Calculated properties

formula, case, theory, result
"bare Si(100), with buckled dimers (p(2×2))", "reaction SiH3Cl → SiH3* + Cl*, 1.18 nm² cell", r2SCAN+rVV10, length of the new Si-Si bond in the product 2.34 Å; length of the new Cl-Si bond in the product 2.08 Å
"4H-SiC(0001), otherwise H-terminated", "reaction SiHCl(g) → SiHCl* (addition to dangling bonds; one Si atom bonds to the bare site) at a bare Si atom, adjacent Si-H group, surface supercell of 0.98 nm²", r2SCAN+rVV10, length of the new Si-Si bond in the product 2.38 Å